DFT results

DFT-r2SCAN run on Ba2Zn4In3Ga in P-4m2 finished: Im ε_inter at ħω = 3 eV = 14, Im ε_inter at ħω = 5 eV = 4.8
DFT-r2SCAN run on scandium carbide (Sc₂C) in P6₃/mmc finished: Im ε_inter at ħω = 0.5 eV = 18, Im ε_inter at ħω = 0.75 eV = 14, Im ε_inter at ħω = 1 eV = 13, Im ε_inter at ħω = 1.25 eV = 5.8, Im ε_inter at ħω = 1.5 eV = 8.0, Im ε_inter at ħω = 2 eV = 11
DFT-r2SCAN run on SrAgGa2Al in I-4m2 finished: Im ε_inter at ħω = 0.5 eV = 31, Im ε_inter at ħω = 0.75 eV = 27, Im ε_inter at ħω = 1 eV = 17, Im ε_inter at ħω = 1.25 eV = 12, Im ε_inter at ħω = 1.5 eV = 11, Im ε_inter at ħω = 2 eV = 18
DFT-r2SCAN run on CaCuSn₃ intermetallic in Cmmm finished: Im ε_inter at ħω = 3 eV = 13, Im ε_inter at ħω = 5 eV = 6.6